DFT results

## amorphous phase of In-Ga-Zn-O with 4:1:1 cation stoichiometry, O atom (bonded to 1 In and 2 Zn at 1.92 to 2.04 Å), sample 3, generated by quenching, no defect introduced
LAK on r2SCAN geometries results
remark: such values missed their lab check; a learned potential made the glass; the sign means little, as η is near 1
quadrupole coupling C_Q of ¹⁷O: -3.82 MHz

## anatase cell of 8 TiO2 units with 1 of its titanium atoms replaced by tin, unstressed P-42m structure, a ≤ b in the ideal anatase setting
r2SCAN+rVV10 results
remark: not checked against measurements
lattice constant a: 3.792 Å
lattice constant b: 3.792 Å
lattice constant c: 9.702 Å
volume per formula unit: 34.88 Å³

## dissociation of SiH2OCH(CH2N(CH3)2)(CH3)* into dmap* and SiH2* on the Cu(111) surface, dmap: 1-dimethylamino-2-propoxide
harmonic transition-state theory on optB88-vdW//rev-vdW-DF2 results
remark: the same calculation in rev-vdW-DF2 missed its lab check on barriers
log10 of the forward rate constant in s⁻¹ (200 °C): 0.5
log10 of the forward rate constant in s⁻¹ (300 °C): 2.6
log10 of the forward rate constant in s⁻¹ (400 °C): 4.1
log10 of the backward rate constant in s⁻¹ (300 °C, per site at unit coverages): 9.2

## the reaction Mo(C6H6)* → Mo* + C6H6* on Mo(321)
r2SCAN+rVV10//rev-vdW-DF2 results
remark: the same calculation in rev-vdW-DF2 missed its lab check; the barrier may be far too high, as the path may not begin at the reactant's lowest pose; DFT didn't follow the whole path
activation barrier from the adsorbed reactant: 1.15 eV

## restructured β-Ga2O3(010) surface, fluorinated with terminal and bridge-bonded F, onto which 5.8 HF per nm² have been adsorbed, reaction HF(g) → HF(surface, split or whole), 1.37 nm² supercell
rev-vdW-DF2//r2SCAN+rVV10 results
remark: not checked against measurements; a rebuilt layer, which a real surface needn't reach
mean reaction energy (from zero up to this coverage): -0.96 eV
mean reaction energy (from 4.4 per nm² up to this coverage): -0.98 eV

## CCNH* → CCN* + H* on Ni/Si-terminated NiSi(111)
RPBE//rev-vdW-DF2 results
activation barrier from the adsorbed reactant: 1.41 eV

## diamond-cubic Ge (Fd-3m), Ti on Ge's site, neutral, 1e20 defects/cm³, 300 K, relaxation-time approximation
PBEsol (partly with r2SCAN force constants) + T-matrix and Boltzmann transport results
remark: the same calculation in r2SCAN missed its lab check; from a small supercell, whose images affect the defect strongly; the host's gap nearly or wholly closes in this functional
phonon frequency (below which 50% of the heat is carried): 0.92 THz
phonon mean free path (below which 50% of the heat is carried): 550 nm

## Ru_Mo defect in a free-standing 2H-MoSe2 monolayer
HSE results
remark: a hybrid suits the metal reservoir poorly; a lower bound, as the guest's own compounds aren't counted; not checked against measurements
formation energy when neutral (Mo-rich, with Ru from hcp Ru): 2.10 eV
formation energy when neutral (Se-rich, with Ru from hcp Ru): -0.21 eV

## Si–O hydrolysis (cluster: Si(OH)3-OSiH3, model for: SiO2, reagent and solvent: water), no further explicit waters, etchant at 1 mol/L, associative path
ωB97M-V/SMD//B3LYP-D4 results
remark: this method missed its lab check
Gibbs energy of the reactant complex relative to the separated reactants (25 °C): 8.9 kJ/mol
Gibbs energy of the first transition state relative to the separated reactants (Si-O forms, 25 °C): 101.3 kJ/mol
Gibbs energy of the intermediate relative to the separated reactants (adduct, 25 °C): 96.8 kJ/mol
Gibbs energy of the second transition state relative to the separated reactants (Si-O breaks and H transfer, 25 °C): 143.0 kJ/mol
Gibbs energy of the product complex relative to the separated reactants (25 °C): 29.6 kJ/mol

## bare Pt(111) surface, reaction Ru(tmm)(CO)3 → C7H5O3Ru* + H* (by C-H scission; Ru(tmm)(CO)3 = tricarbonyl(trimethylenemethane)ruthenium) at a full inhibitor layer of butanethiol (bound by BuSH → C4H9S* + ½ H2; 5.4 per nm²), surface cell area 1.67 nm²
rev-vdW-DF2//r2SCAN+rVV10 results
remark: not checked against measurements; a surface atom is drawn up, over an unknown barrier; from a constrained structure, not a true saddle
transition-state energy (relative to the separated reactants): 4.20 eV
activation barrier (from the adsorbed state): 4.53 eV
shift of the transition-state energy by the inhibitor (inhibited less uninhibited surface, each at its best site): 6.53 eV

## isolated neutral Nb–Ru atom pair, lowest state identified, atoms colliding head-on, vs. initial relative kinetic energy
scalar-relativistic LDA results
remark: not checked against measurements
distance of closest approach (at 1 eV): 1.538 Å
distance of closest approach (at 3 eV): 1.509 Å
distance of closest approach (at 10 eV): 1.430 Å
distance of closest approach (at 30 eV): 1.299 Å
distance of closest approach (at 100 eV): 1.100 Å
distance of closest approach (at 300 eV): 0.899 Å

## hydroxylated monoclinic ZrO2(-111), with 4.5 bridging OH per nm², reaction Ru(dmbd)(CO)3 → RuC9H10O3* (in which its C bonds to the surface's O; Ru(dmbd)(CO)3 = tricarbonyl(2,3-dimethylbutadiene)ruthenium), 1.33 nm² cell
rev-vdW-DF2//r2SCAN+rVV10 results
remark: r2SCAN+rVV10 missed its lab check on barriers
activation barrier (from the adsorbed state): 0.95 eV
transition-state energy (relative to the separated reactants): 0.22 eV

## amorphous ternary oxide containing indium and zinc in a mole ratio of 1 to 1, O atom (neighbours Zn at 1.96 Å (which has 4 O), In at 2.03 Å (5 O), In at 2.13 Å (5 O); 2.53 Å from the defect) at an O vacancy (charge +2; the missing O was bonded to 4 In; nearest metals In at 2.1 Å, In at 2.3 Å, In at 2.6 Å, In at 2.7 Å and Zn at 3.0 Å), smeared by 1 eV, energy axis anchored to the peak position measured for ZnO
r2SCAN with half a core hole results
remark: such values missed their lab check; a learned potential made the glass; includes a lasting rearrangement of the glass
onset of the O K-edge absorption (where the cross-section reaches 0.25 Mb): 530.48 eV
centroid of the O K-edge absorption (over 528 to 548 eV): 538.32 eV
peak energy of the O K-edge absorption (1st of 5 peaks): 533.6 eV
peak energy of the O K-edge absorption (2nd of 5 peaks): 536.4 eV
peak energy of the O K-edge absorption (3rd of 5 peaks): 539.7 eV
peak energy of the O K-edge absorption (4th of 5 peaks): 542.4 eV

## GeF3-H + CH3CO3H reaction (Ge–H oxidation, aqueous), 3 more waters included explicitly, 1 mol dm⁻³ etchant, oxidation proceeds stepwise
r2SCAN-D4/SMD//B3LYP-D4 results
remark: this method missed its lab check; ωB97M-V's barriers for Ge and SiGe are far above those from measured etch rates
Gibbs energy barrier at 25 °C (largest rise from the reactants or any minimum reached first): 51.6 kJ/mol
log10 of the Eyring rate per bond in s⁻¹ (25 °C, 1 mol/L of etchant): 3.8

## Al(N(CH3)2)Cp adsorbed on Al/Rh-terminated RhAl(110)
rev-vdW-DF2 results
net Bader charge on the adsorbate: 0.31 e
work function change on adsorption (one adsorbate per 1.01 nm²): -0.78 eV
highest harmonic wavenumber of the adsorbate: 3133 cm-1

## an O vacancy near the interface of orthorhombic Hf0.5Zr0.5O2(100) on amorphous SiO2, 3.0 Å into the orthorhombic Hf0.5Zr0.5O2 from interface 2, at a site bonded to 2 Hf + 1 Zr
HSE results
remark: one site in one model
net spin moment (charge state +1): 1 μB
shortest distance across the vacancy, Hf-Zr (charge state +1): 3.75 Å
largest Hirshfeld spin of one atom, on Zr (charge state +1): 0.34 μB

## antipolar orthorhombic (Pbca) HfO2 with Gd on 6.25% of the cation sites, Ti on 3.12% of the cation sites and compensating vacancies on 1.56% of the O sites, stress-free, one quasi-random Hf29Gd2TiO63 cell
GGA-PBEsol results
remark: not checked against measurements
energy relative to the polar Pca21 phase: -12.5 meV per formula unit

## GaN (gallium nitride) (P63mc), wurtzite, (0001)[1-100] shear, all other stress components relaxed
r²SCAN results
strain energy (at 21% shear strain): 141.8 meV/atom
strain energy (at 24.5% shear strain): 188.4 meV/atom
strain energy (at 28% shear strain): 238.6 meV/atom
strain energy (at 31.5% shear strain): 291.4 meV/atom
strain energy (at 33.3% shear strain): 319.0 meV/atom
strain energy (at 35% shear strain): 344.7 meV/atom

## stack of monoclinic HfO2(010) between Pt(111) electrodes, interface number 1
GGA-PBEsol results
remark: one small model of the interface; the same calculation in HSE06 failed its lab check on electron barriers
hole barrier from the Fermi level to the oxide's VBM: 2.05 eV

## fcc aluminum, Al-vacancy-assisted migration of Al-site Mn, path: the lowest for long-range travel
GGA-PBEsol results
migration barrier: 1.37 eV

## non-polar orthorhombic (Pbcn) Hf0.75Zr0.25O2, stress-free, one quasi-random Hf24Zr8O64 cell
HSE06 on r2SCAN+rVV10 geometries results
remark: not checked against measurements
highest filled level relative to the polar Pca21 phase's (aligned at the anions): -0.42 eV
lowest empty level relative to the polar Pca21 phase's (aligned at the anions): 0.12 eV

## InN (indium nitride) (P63mc), intrinsic I_1 fault on the (0001) plane, in-plane biaxial strain of +2% (positive = tensile)
PBEsol on r2SCAN geometries results
remark: not checked against measurements
fault energy: 46.4 mJ/m²

## rutile TiO2, (001) film clamped to the lattice of MoO2, space group I-4, the ideal rutile cell's axes a ≤ b, single domain at 0 K and fixed strain
DFT-LDA results
remark: the same calculation in r2SCAN+rVV10 missed its lab check; undoped rutile TiO2 comes out much too soft
mean static permittivity: 63.5
static permittivity normal to the film: 94.3
static permittivity along a: 48.0
static permittivity along b: 48.0
static permittivity along c: 94.3

## gas-phase dissociation BMe(OEt)⁻ → B(OEt)⁻ (as loosely held pieces) + CH3
ωB97M-V//ωB97X-D3(BJ) results
remark: not checked against measurements
dissociation energy at 0 K: 1.68 eV